Simulation summary

baddeleyite-type hafnium oxide, point defect Au<sub>Hf</sub>, total spin moment of 0 μB in the +1 charge state and 1 μB in the 0 charge state, with a metastable structure in the 0 charge state / HSE06 + one-dimensional multiphonon theory (remark: one charge is never the lowest (negative U); the host also self-traps holes; such values missed their lab check badly, and real capture can be far faster) / direct multiphonon capture cross-section at 300 K (hole capture at charge 0): 1.9e-17 cm² / direct multiphonon capture cross-section at 150 K (hole capture at charge 0): 2.1e-17 cm² / direct multiphonon capture cross-section at 450 K (hole capture at charge 0): 1.9e-17 cm² / direct multiphonon capture coefficient at 300 K (hole capture at charge 0): 1.3e-10 cm³/s / activation energy of the capture cross-section near 300 K (hole capture at charge 0): 0.00 eV
c-indium oxide, point defect Mn<sub>In</sub>, charge 0, spin 2, on the In site with 6 O at a mean 2.19 Å, about C2 symmetry, nucleus: O with 3 In at 2.10 to 2.18 Å and 1 Mn at 2.30 Å, 2.3 Å from the atom with the most spin, mean of 2 alike / HSE06 hybrid DFT / isotropic ¹⁷O hyperfine coupling a: -11.1 MHz / axial ¹⁷O hyperfine coupling b (A∥ = a + 2b): -2.24 MHz / quadrupole coupling eQVzz/h of ¹⁷O: -1.74 MHz / field-gradient asymmetry η: 0.22 / net spin on the atom (in its Voronoi cell): 0.057 electrons / net s spin on the atom (in its PAW sphere): 0.005 electrons
bare Mo(110) surface, C atom (in C4F4; bonded to C and F, and to 3 Mo of the surface) of reacted hexafluorobutadiene (split into C4F4 (on Mo) and 2 × F (on Mo)), adsorbed at a surface density of 0.89 × 10¹⁴ per cm² / r2SCAN+rVV10 (remark: other products may be lower) / bond length C-C: 1.43 Å / bond length C-F: 1.43 Å / shortest bond length C-Mo (to the surface): 2.16 Å / longest bond length C-Mo (to the surface): 2.42 Å / height above the adsorbate-free surface's top heavy atom: 1.7 Å
wurtzite ZnO (P63mc), Y on Zn's site, charge +1, no free-carrier scattering, 1e20 defects/cm³ / r2SCAN + T-matrix and Boltzmann transport (remark: this method missed its lab check on dopants that give free carriers; the longest shear waves are probably too slow) / mean phonon-defect scattering rate from the mass change alone (0.5 THz): 0.0016 ns⁻¹ / mean phonon-defect scattering rate from the mass change alone (1 THz): 0.026 ns⁻¹
beta-gallium oxide, H<sub>i</sub>-N<sub>O</sub> pair, charge 0, on the O site with 3 Ga at 1.84 to 1.94 Å, atom: O with 3 Ga at 1.86 to 1.98 Å, 1.7 Å from the defect / r2SCAN meta-GGA / Bader charge of O (ground state): -1.30 e / change in the Bader charge of O (from the perfect crystal): 0.00 e
sinoite (disilicon dinitride oxide), point defect Rh<sub>Si</sub> / DD-RSH-CAM (remark: less sure for a partly filled d or f shell; the carriers may be the host's own; a charge may not be stable; the host's gap may be too wide) / transition level above valence band (+3/+1): 0.34 eV / transition level below conduction band (+3/+1): 7.77 eV
molybdenum disilicide (#139), point defect Fe<sub>Si</sub> / GGA-PBEsol (remark: not checked against measurements) / formation energy relative to that of Fe's most stable site (extreme Mo-rich limit, where a native defect costs no energy): 0.00 eV / formation energy relative to that of Fe's most stable site (extreme Si-rich limit, where a native defect costs no energy): 5.76 eV / formation energy relative to that of Fe's most stable site (chemical potentials midway between their two extremes): 1.45 eV
HZO (#7), H<sub>i</sub>-Al<sub>Hf</sub> pair, polar orthorhombic phase, Hf and Zr in alternate (001) planes, charge 0, C1 symmetry, local vibrational mode: the 2nd highest of 2, a bend or wag of H across its bond to O / HSE06 at r2SCAN's lattice / harmonic wavenumber: 1107 cm-1
copper (#225), under uniaxial compression along [100], all other stress components relaxed / r2SCAN meta-GGA / strain energy (at 8% compressive strain): 14.1 meV/atom / strain energy (at 8.3% compressive strain): 15.0 meV/atom / strain energy (at 8.6% compressive strain): 15.9 meV/atom / strain energy (at 10% compressive strain): 19.7 meV/atom / strain energy (at 12% compressive strain): 25.1 meV/atom
a-InGaZnO (In:Ga:Zn = 5:1:3), O atom (bonded to 3 In and 1 Zn; 3.28 Å from the defect) at interstitial H (charge +1; as a hydroxyl; nearest metals In at 2.3 Å, In at 2.5 Å, In at 2.6 Å, Ga at 2.6 Å and In at 3.2 Å) / r2SCAN meta-GGA (remark: not checked against measurements; a learned potential made the glass; without the cell's charged background, about 0.2 eV higher per unit of positive charge; with the core hole its sign may differ) / initial-state O 1s binding-energy shift (relative to its element's mean in the defect-free film): 0.21 eV / initial-state O 1s binding-energy shift (relative to the same atom without the defect): 0.12 eV
gas-phase dissociation Ta(vinyl)Cl4 → TaCl4 + C2H3 / ωB97M-V//ωB97X-D3(BJ) (remark: not checked against measurements) / bond dissociation energy at 0 K: 2.64 eV
a-InGaZnO (In:Ga:Zn = 2:1:2), Zn atom (bonded to 4 O; 3.89 Å from the defect) at an O vacancy (charge 0; the missing O was bonded to 3 In; nearest metals In at 1.8 Å, In at 1.9 Å, In at 2.5 Å, In at 3.2 Å and Zn at 3.5 Å) / LAK on r2SCAN geometries (remark: such values missed their lab check; a learned potential made the glass) / quadrupole coupling C_Q of ⁶⁷Zn: 25.4 MHz
TaF5 adsorbed on bare RuAl(110), coverage 1.00 per nm², intact / vdW-DF2 / shortest bond from adsorbate Ta to surface Ru: 2.83 Å
gas-phase EI fragmentation GeOF<sub>2</sub> + e⁻ → [GeOF]⁺ + F + 2e⁻ / ωB97M-V//ωB97X-D3(BJ) (remark: not checked against measurements) / thermochemical threshold energy at 0 K: 14.79 eV
the reaction Ta(NH2)Br2* → Ta(NH2)Br* + Br* on N-terminated ε-TaN(10-11) / RPBE//rev-vdW-DF2 / activation barrier from the adsorbed reactant: 0.01 eV
the reaction CH3C(CH)C(CH2)CH3* + O* → CH3C(CH)C(CH)CH3* + OH* on Ru(10-11) / rev-vdW-DF2 / C-H distance in the transition state (breaking bond): 1.41 Å / H-O distance in the transition state (forming bond): 1.41 Å / magnitude of the transition state's imaginary frequency (rigid slab): 1444 cm-1 / net Bader charge on the adsorbate in the transition state: -1.36 e / zero-point correction to the forward barrier: -0.17 eV
the aqueous cleavage of the Ge-O bond of Ge(OH)3-OGe(OH)3 (a cluster model of GeO2) by Cl⁻, 3 further explicit waters, etchant at 1 mol/L, associative path / r2SCAN-D4/SMD//B3LYP-D4 (remark: this method missed its lab check) / Gibbs energy of the reactant complex relative to the separated reactants (25 °C): -12.3 kJ/mol / Gibbs energy of the first transition state relative to the separated reactants (Ge-Cl forms, 25 °C): 18.1 kJ/mol / Gibbs energy of the intermediate relative to the separated reactants (adduct, 25 °C): 6.6 kJ/mol / Gibbs energy of the second transition state relative to the separated reactants (Ge-O breaks, 25 °C): 56.4 kJ/mol / Gibbs energy of the product complex relative to the separated reactants (25 °C): 10.2 kJ/mol
a-SiO<sub>2</sub> surface at a coverage of 4.1 OH/nm², band of the O-H stretch of OH bonded to Si (one mode per cell) at the reacting site after the step O-H* + O-SiMe2(NMe2)* → (O)2SiMe2* + HNMe2 (earlier: SiMe2(NMe2)2 binds at O-H and loses NMe2 as HNMe2), A<sub>cell</sub> = 1.5 nm² / r2SCAN+rVV10 (remark: one small patch, and a learned potential made the glass; the product may have lower forms) / mean length of the stretching bonds: 0.959 Å / Cartesian force constant between the bond's two atoms (along the bond): 50.4 eV/Å²
gaseous TiCl2Br2⁻, doublet, anion of: dibromodichlorotitanium / ωB97X-D3(BJ) / Ti-Cl distance (center to ligand): 2.268 Å / Ti-Br distance (center to ligand): 2.432 Å / Br-Ti-Br angle: 110 degrees / smallest Br-Ti-Cl angle: 106 degrees / largest Br-Ti-Cl angle: 110 degrees / Cl-Ti-Cl angle: 114 degrees
Si(nPr)Cl3 adsorbed on bare W(110), coverage 0.88 per nm², reacted: split into SiC3H7 (on W) and 3 × Cl (on W), 3 Si-Cl bonds opened / vdW-DF2 (remark: the same calculation in r2SCAN+rVV10 missed its lab check; other products may be lower) / reactive adsorption energy from the gas (negative if exothermic): -3.71 eV
gas-phase dissociative electron attachment e⁻ + AlMe(NiPr2) → Al(NiPr2) + CH3⁻ / r2SCAN-D4//ωB97X-D3(BJ) (remark: not checked against measurements) / thermochemical threshold energy at 0 K: 1.87 eV
methylated silica glass (SiCOH) with equal numbers of methyl groups and Si atoms (simulation cell Si<sub>22</sub>C<sub>22</sub>O<sub>33</sub>H<sub>66</sub>), reaction Si-CH3 + H2 → Si-H + CH4 of one molecule with one Si-CH3 bond, transition state of attack on Si (linked to 3 O, 1 C) with C leaving (linked to 3 H, 1 Si, at 110°/111°/113° to the bond), for one representative linkage of 1.84 Å / r2SCAN+rVV10 (remark: the glass is a bond-switching model; other bonds change too) / Bader charge of the attacked Si: 3.19 e / Bader charge of the leaving C: -0.51 e / Bader charge of the molecule's attacking H: -0.52 e / Bader charge of the transferred H: 0.10 e
Al on Zr's site in a stack of orthorhombic Hf0.5Zr0.5O2 between W(001) electrodes with 6.0 more O per nm², 3.1 Å from the electrode's outer plane at interface 1, in the orthorhombic Hf0.5Zr0.5O2, at a site bonded to 7 O, 7.5×10¹³ per cm² / LAK (remark: one site in one model; far spins add noise; not checked against measurements) / formation energy at the electrode's Fermi level (against fcc Al and hcp Zr): 1.49 eV
perovskite cell of 4 SrTiO<sub>3</sub> units with 1 of its strontium atoms replaced by barium, (001) film at +1% biaxial strain, space group Pmm2, pseudocubic axes a ≤ b / PBEsol on r2SCAN+rVV10 geometries (remark: not checked against measurements; for one orientation of the dopants) / mean Born effective charge of Ti along a: 6.43 e / mean Born effective charge of Ti along b: 6.43 e / mean Born effective charge of Ti along c: 7.15 e / mean Born effective charge of O along a: -3.02 e / mean Born effective charge of O along b: -3.02 e / mean Born effective charge of O along c: -3.25 e